DFT results

At the BEEF-vdW level, Hf5PbSe8 (C2/m) ((100) biaxial strain, ε = +2%) shows a calculated bandgap of 0.00 eV.
According to MACE-MPA-0 (machine-learned potential), Al5NbPt2 (I4/mmm) has a bulk modulus B0 of 141 GPa.
At the PBEsol level, Ca2N5W2 (C2/m) ([010]–[001] shear strain: +1.5%) shows a D(E) averaged from about 0.2 eV below to about 0.2 eV above EF of 0.191 states/eV per atom, an E(ε) − E(0) of 0.576 meV atom⁻¹ and a shear stress of 0.847 GPa.
According to r2SCAN, Au3NaS2Se2Zr (Cmm2) has an onset of the high-absorption region (α ≥ 10/μm) of 2.112 eV, a R at 589 nm of 29.23 %, an index of refraction at 589 nm of 3.284, an optical extinction coefficient at a wavelength of 589 nm of 0.458, an index of refraction at 193 nm of 2.062 and an optical extinction coefficient at a wavelength of 193 nm of 1.099.
According to SG4, K2NiF4-type rubidium tetrafluorozincate has a cell volume per atom of 17.0 Å3/atom.
According to v2-sregTM, La2Mn4Sn4Y (Immm) (at 6 GPa) (remark: not the ground state) has a D(E) averaged from about 0.4 eV below to about 0.4 eV above EF of 0.891 states/eV per atom, a near-EF spin polarization of -52.37 % and a maximum local spin moment of 3.549 μB.
At the optB86b-vdW level, GeLiLuPt (F-43m) (remark: doubtful: the gap is so narrow that the bands may be crossed or inverted) shows a calculated bandgap of 0.11 eV.
According to PBEsol, Co2Ga2HfMg2Zr (P-4m2) (in the unit cell of Mg2HfZrRh2Ga2) has a magnetic moment per atom of 0.16 μB/atom.